Simulation summary

compound	symmetry	system	method	remark	result
cassiterite (stannic oxide)	-	O interstitial (Oᵢ), overall spin moment 1 μB when the defect charge is +1, 0 μB when it is 0	DD-r²SCAN	the carrier changes its orbital on the way; such barriers missed their lab check, and real ones can be far lower	electron capture barrier Eb (classical, CCD, initial charge state q = +1) 0.09 eV; Marcus-theory energy barrier to electron capture, initial charge +1 0.12 eV; Eb (Marcus), hole capture, q = 0 0.00 eV
rutile titania	-	Ir atom occupying a Ti lattice site (Ir_Ti), overall spin moment 1 μB when the defect charge is 0, 0 μB when it is -1	HSE06	depends on the cell's size; such barriers missed their lab check, and real ones can be far lower	electron capture barrier Eb (classical, CCD, initial charge state q = 0) 0.32 eV; Marcus-theory energy barrier to electron capture, initial charge 0 0.28 eV
beta-gallia	C2/m	Mg–vacancy complex (Mg_Ga–V_Ga), 4-fold O-coordinated Ga site (mean distance 1.84 Å) and 6-fold O-coordinated Ga site (mean distance 2.00 Å), total magnetic moment 2 μB for q = -2 and 1 μB for q = -3, metastable configuration for q = -3	HSE06	the pair isn't bound at some charges; the host also self-traps holes; its two charges lie on unlike sites; from an extrapolated curve; such barriers missed their lab check, and real ones can be far lower	classical hole-capture energy barrier from the crossing of the configuration-coordinate curves, initial charge -3 0.47 eV
m-hafnium dioxide	-	W–vacancy complex (W_Hf–V_Hf), overall spin moment 1 μB when the defect charge is -1, 0 μB when it is -2	HISS	one charge is never the lowest (negative U); such barriers missed their lab check, and real ones can be far lower	electron capture barrier Eb (classical, CCD, initial charge state q = -1) 1.37 eV; Marcus-theory energy barrier to electron capture, initial charge -1 1.14 eV
monoclinic ZrO2	P21/c	Cl on O's site, on the O site with 3 Zr neighbours at a mean 2.09 Å, net spin 0 μB at charge +3 and 1 μB at charge +2, in a metastable form at charge +2	HISS	it has rearranged away from the named sites; the same atoms are lower as another defect; one charge is never the lowest (negative U); one vibration describes it poorly; from an extrapolated curve; such barriers missed their lab check, and real ones can be far lower	electron capture barrier Eb (classical, CCD, initial charge state q = +3) 0.14 eV; Marcus-theory energy barrier to electron capture, initial charge +3 0.15 eV
IGZO	P2/m	Zn vacancy (V_Zn), cation-ordered structure, total magnetic moment 0 μB for q = 0 and 1 μB for q = -1, metastable configuration at q = 0	HSE06	one charge is never the lowest (negative U); may be a broken-symmetry spin state; the carrier's state changes on the way, so the curve is extrapolated; the carrier changes its orbital on the way; from an extrapolated curve; such barriers missed their lab check, and real ones can be far lower	electron capture barrier Eb (classical, CCD, initial charge state q = 0) 0.46 eV; Marcus-theory energy barrier to electron capture, initial charge 0 0.51 eV
α-aluminium oxide	R3̄c	Ta atom occupying an Al lattice site (Ta_Al), overall spin moment 2 μB when the defect charge is 0, 3 μB when it is -1	HISS	such barriers missed their lab check, and real ones can be far lower	electron capture barrier Eb (classical, CCD, initial charge state q = 0) 0.15 eV; Marcus-theory energy barrier to electron capture, initial charge 0 0.15 eV
silicon	-	Sn–Cl complex (Sn_Si–Clᵢ), overall spin moment 0 μB when the defect charge is +1, 1 μB when it is 0	HSE06	the pair isn't bound at some charges; depends on the cell's size; from an extrapolated curve; such barriers missed their lab check, and real ones can be far lower	electron capture barrier Eb (classical, CCD, initial charge state q = +1) 0.01 eV
aluminum nitride	-	Re atom occupying an Al lattice site (Re_Al), overall spin moment 1 μB when the defect charge is +3, 2 μB when it is +2	HSE06	such barriers missed their lab check, and real ones can be far lower	classical hole-capture energy barrier from the crossing of the configuration-coordinate curves, initial charge +2 0.01 eV; Eb (Marcus), hole capture, q = +2 0.01 eV
rutile germanium oxide	P4₂/mnm	Y atom occupying a Ge lattice site (Y_Ge), overall spin moment 1 μB when the defect charge is 0, 0 μB when it is -1	DD-r²SCAN	the carrier changes its orbital on the way; such barriers missed their lab check, and real ones can be far lower	electron capture barrier Eb (classical, CCD, initial charge state q = 0) 1.09 eV
4H-silicon carbide	P6₃mc	C–vacancy complex (C_Si–V_Si), hk configuration on the Si sublattice, M = 0 μB (q = 0) and 1 μB (q = -1), metastable geometry in the -1 charge state	r2SCAN	the spin is unsure; may be a broken-symmetry spin state; from an extrapolated curve; such barriers missed their lab check, and real ones can be far lower	electron capture barrier Eb (classical, CCD, initial charge state q = 0) 1.42 eV
wurtzite ZnO	P63mc	Ga on Zn's site next to a vacancy of O, net spin 0 μB at charge +3 and 1 μB at charge +2, in a metastable form at charge +2	HSE06	one charge is never the lowest (negative U); the pair isn't bound at some charges; such barriers missed their lab check, and real ones can be far lower	classical hole-capture energy barrier from the crossing of the configuration-coordinate curves, initial charge +2 0.07 eV
bixbyite In2O3	Ia-3	Te on O's site, net spin 1 μB at charge +3 and 0 μB at charge +2, in a metastable form at charge +3	HISS	it has rearranged away from the named sites; one charge is never the lowest (negative U); one vibration describes it poorly; such barriers missed their lab check, and real ones can be far lower	electron capture barrier Eb (classical, CCD, initial charge state q = +3) 0.64 eV; Marcus-theory energy barrier to electron capture, initial charge +3 0.37 eV
low quartz (silicon dioxide)	-	F–S complex (F_O–S_O), net magnetization 1 μB (q = 0), 0 μB (q = -1), metastable geometry for q = -1	HSE06	one charge is never the lowest (negative U); one vibration describes it poorly; such barriers missed their lab check, and real ones can be far lower	electron capture barrier Eb (classical, CCD, initial charge state q = 0) 0.09 eV; Marcus-theory energy barrier to electron capture, initial charge 0 0.00 eV; Eb (Marcus), hole capture, q = -1 1.39 eV
β-Si3N4	P63/m	C on Si's site, net spin 1 μB at charge -1 and 0 μB at charge -2	HISS	one charge is never the lowest (negative U); from an extrapolated curve; such barriers missed their lab check, and real ones can be far lower	classical hole-capture energy barrier from the crossing of the configuration-coordinate curves, initial charge -2 1.56 eV
HfZrO4	Pc	Ga on Hf's site next to a vacancy of O, on the O site with 2 Hf + 1 Zr neighbours at a mean 2.11 Å, net spin 1 μB at charge 0 and 0 μB at charge -1	DD-r²SCAN	one charge is never the lowest (negative U); one vibration describes it poorly; the host also self-traps holes; such barriers missed their lab check, and real ones can be far lower	classical hole-capture energy barrier from the crossing of the configuration-coordinate curves, initial charge -1 1.30 eV; Eb (Marcus), hole capture, q = -1 0.64 eV